DFT results

r²SCAN+rVV10 gives a surface Hf atom (bonded to 5 F and O, and to N of the adsorbate; 0.1 Å below the adsorbate-free surface's top heavy atom) beside intact adsorbed SiMe3(NMe2) on fluorinated (-111) face of monoclinic-phase HfO2 carrying 18.3 fluorine atoms per square nanometer (coverage 0.76 per nm²) (remark: the surface is metastable, as it has a lower form; a bond of the surface opens) a shortest Hf–F bond of 1.90 Å, a maximum bond distance r_max(Hf–F) of 2.35 Å, an interatomic distance between bonded Hf and O atoms of 2.03 Å and a surface–adsorbate Hf–N bond length of 2.28 Å.